[ωB97M-V//ωB97X-D3(BJ)] gaseous Co(CO)(NO)(PF3), name: carbonyl(nitrosyl)(trifluorophosphine)cobalt (remark: spin-contaminated): Co 3d weight in the excess-electron MO of the relaxed anion = 88 %, Co 4s weight in the excess-electron MO of the relaxed anion = 10 %, √⟨r²⟩ of the excess-electron orbital at the anion's equilibrium structure = 1.0 Å